First-principles data

1. cobalt (Co) (P63/mmc), randomly located hydrogen interstitial defects (H_i), 6.2 per 100 lattice sites, begun with parallel moments, atoms at rest, averaged over directions: PBEsol + Kubo-Greenwood (remark: not checked against measurements; the extrapolation to zero broadening is over 20% unsure; may be somewhat high, as the method gives the perfect crystal a resistivity too; functionals differ widely on it) ρ0↑ (↑ = spin parallel to the starting moments) 12 μΩ·cm, spin-down residual resistivity (spin antiparallel to the initial moments) 11 μΩ·cm